Calculated properties

CdHg2Zn2Te5 (R3m) was studied in Stillinger-Weber (force field), where its minimum optical phonon frequency ω_min at the Γ point (imaginary modes negative) equals 25.02 1/cm.
Within PET-OMAD-S+D3(BJ) (machine-learned potential), Sn3S5Se (P31m) (biaxial ε∥ = +0.75%, (0001) plane) is found to have a minimum optical phonon frequency ω_min at the Γ point (imaginary modes negative) of 62.59 1/cm.
AlGa2PSb2 (P3m1) (+2% biaxial strain in (10-10), no Poisson relaxation) was studied in PET-OMat-S (machine-learned potential), where its minimum optical phonon frequency ω_min at the Γ point (imaginary modes negative) equals 44.90 1/cm.
Within PET-OMat-S (machine-learned potential), Fe2MnGd2 (Immm) (under 5 GPa pressure) is found to have a minimum optical phonon frequency ω_min at the Γ point (imaginary modes negative) of 93.91 1/cm.
Within PET-OMat-S (machine-learned potential), Sc2CH2 (P-3m1) (biaxial ε∥ = +0.5%, (0001) plane) is found to have a minimum optical phonon frequency ω_min at the Γ point (imaginary modes negative) of 198.3 1/cm.
Within r2SCAN, EuC2 (I4/mmm) (biaxial ε∥ = +2%, (001) plane) is found to have a minimum optical phonon frequency ω_min at the Γ point (imaginary modes negative) of 201.0 1/cm.
Zn2CdMgTe4 (P3m1) was studied in PBEsol, where its minimum optical phonon frequency ω_min at the Γ point (imaginary modes negative) equals 26.19 1/cm.
Within PBEsol, Ru3Ag2Co3 (P3m1) (remark: not the ground state) is found to have a minimum optical phonon frequency ω_min at the Γ point (imaginary modes negative) of 41.37 1/cm.
Within PET-OMAD-S (machine-learned potential), CuCo2Nb (Fm-3m) (biaxial ε∥ = +1.5%, (001) plane) is found to have a minimum optical phonon frequency ω_min at the Γ point (imaginary modes negative) of 190.4 1/cm.
Within HSE06, GaNiHf2 (P4/mmm) is found to have a minimum optical phonon frequency ω_min at the Γ point (imaginary modes negative) of 74.34 1/cm.
GaY2Sc3N6 (P-6m2) was studied in r²SCAN+D3(BJ), where its minimum optical phonon frequency ω_min at the Γ point (imaginary modes negative) equals 36.45 1/cm, its one-third of the trace of the high-frequency dielectric tensor equals 6.679 and its directionally averaged long-wavelength refractive index equals 2.584.
Within SevenNet-0 (machine-learned potential), C49 TiSi2 (Cmcm) (biaxial ε∥ = -2%, (100) plane) is found to have a minimum optical phonon frequency ω_min at the Γ point (imaginary modes negative) of 99.84 1/cm.
beta-MoB was studied in HSEsol, where its minimum optical phonon frequency ω_min at the Γ point (imaginary modes negative) equals 212.9 1/cm.
Ru2AlP (P4/mmm) was studied in PBEsol, where its minimum optical phonon frequency ω_min at the Γ point (imaginary modes negative) equals 120.8 1/cm, its phonon-limited basal-plane resistivity at room temperature equals 5.570 μΩ cm, its c-axis resistivity due to electron-phonon scattering at room temperature equals 7.042 μΩ cm, its e-ph coupling constant equals 0.193 and its electron mean free path λ (300 K) equals 31.55 nm.
Pd2Ta (Immm) (biaxial ε∥ = +1.2%, (001) plane) was studied in r2SCAN, where its minimum optical phonon frequency ω_min at the Γ point (imaginary modes negative) equals 112.7 1/cm.
Within SG4, Cd2GeSiAs4 (I-4) (under 1.5 GPa pressure) is found to have a minimum optical phonon frequency ω_min at the Γ point (imaginary modes negative) of 33.59 1/cm.
InRh3Mg2 (Cmmm) (ε_[100] = -2.25%, uniaxial) was studied in HSE12s, where its minimum optical phonon frequency ω_min at the Γ point (imaginary modes negative) equals 98.57 1/cm.
Within HSE06, LaScGa2 (P4/mmm) (+1% uniaxial strain along [001]) is found to have a minimum optical phonon frequency ω_min at the Γ point (imaginary modes negative) of 85.04 1/cm.
ZnCaP (C2/m) was studied in PET-OMat-S (machine-learned potential), where its minimum optical phonon frequency ω_min at the Γ point (imaginary modes negative) equals 111.3 1/cm.
NaGaO2 (R-3m) (+3% biaxial strain in the (0001) plane, other dimensions held) was studied in PBEsol, where its minimum optical phonon frequency ω_min at the Γ point (imaginary modes negative) equals 151.9 1/cm, its one-third of the trace of the high-frequency dielectric tensor equals 3.714, its directionally averaged long-wavelength refractive index equals 1.927 and its birefringence (ne − no) equals -0.226.
WTi4 (I4/m) was studied in r2SCAN, where its minimum optical phonon frequency ω_min at the Γ point (imaginary modes negative) equals 75.19 1/cm.
Within PET-OMAD-S (machine-learned potential), GaCuLu (P6_3/mmc) is found to have a minimum optical phonon frequency ω_min at the Γ point (imaginary modes negative) of -51.49 1/cm.
Within HSE06, AgMg2GaO4 (I-42m) (+1.12% shear strain between [001] and [100]) is found to have a minimum optical phonon frequency ω_min at the Γ point (imaginary modes negative) of 90.59 1/cm.
AlRb2H5 (P4/mmm) (keeping the Cs2AlH5 lattice) was studied in LDA, where its minimum optical phonon frequency ω_min at the Γ point (imaginary modes negative) equals 58.39 1/cm.
ZnRuNbHf (I4/mmm) (+1.12% shear deformation between [001] and [110]) was studied in MACE-MPA-0 (machine-learned potential) (remark: doubtful: it relaxed to a cell whose proportions differ from the given one's by over 8%), where its minimum optical phonon frequency ω_min at the Γ point (imaginary modes negative) equals 69.39 1/cm.
Within HSE06, AlGaNAs (P-4m2) is found to have a minimum optical phonon frequency ω_min at the Γ point (imaginary modes negative) of 79.24 1/cm.
Within PBEsol, AlTlBeSe4 (I-4) is found to have a minimum optical phonon frequency ω_min at the Γ point (imaginary modes negative) of 62.11 1/cm.
Within PBEsol, Zn2Si2PAs3 (C2) (biaxial ε∥ = +3%, (001) plane) is found to have a minimum optical phonon frequency ω_min at the Γ point (imaginary modes negative) of 81.42 1/cm.
VGa (Cmcm) (-1.5% biaxial strain in the (001) plane) was studied in r2SCAN, where its minimum optical phonon frequency ω_min at the Γ point (imaginary modes negative) equals 38.88 1/cm.
HgF (I4/mmm) (under 8 GPa pressure) was studied in rVV10, where its minimum optical phonon frequency ω_min at the Γ point (imaginary modes negative) equals 43.02 1/cm.
NiAs-type MgS (P6_3/mmc) was studied in r2SCAN, where its minimum optical phonon frequency ω_min at the Γ point (imaginary modes negative) equals 168.7 1/cm, its direction-averaged lattice contribution to the thermal conductivity at room temperature equals 9.672 W m⁻¹ K⁻¹, its 300 K lattice thermal conductivity (LTC) transverse to the c axis equals 9.216 W m⁻¹ K⁻¹, its c-axis component of the lattice thermal conductivity tensor at room temperature equals 10.58 W m⁻¹ K⁻¹ and its isotropic average of the lattice thermal conductivity tensor at room temperature in the absence of isotopic disorder equals 10.17 W m⁻¹ K⁻¹.
Rb3CsSe2 (P-4m2) was studied in HSEsol, where its minimum optical phonon frequency ω_min at the Γ point (imaginary modes negative) equals 44.82 1/cm.